DFT results

When ordered Mg0.5Zn1.5Hf [No. 123] is calculated with r2SCAN, the interband contribution to ε2 at 0.5 eV is 59, the interband contribution to ε2 at 0.75 eV is 50, the interband contribution to ε2 at 1 eV is 30, the interband contribution to ε2 at 1.25 eV is 26, the interband contribution to ε2 at 1.5 eV is 22 and the interband contribution to ε2 at 2 eV is 17.

When CaRu2Ga3 [No. 63] is calculated with r2SCAN, the interband contribution to ε2 at 0.5 eV is 82, the interband contribution to ε2 at 0.75 eV is 46, the interband contribution to ε2 at 1 eV is 28, the interband contribution to ε2 at 1.25 eV is 21, the interband contribution to ε2 at 1.5 eV is 18 and the interband contribution to ε2 at 2 eV is 10.